CrSe8Sn4 in R-3m, neutral vacant Sn site (site 1 of 2), 26-atom supercell, elemental reference states by r2SCAN meta-GGA -> formation energy E_f -0.13 eV